First-principles data

Task: estimate the DFT (PBE) result for the (11-20) surface of L11 CoPt (R-3m) (4.1 Å film).
Answer: work function φ 4.97 eV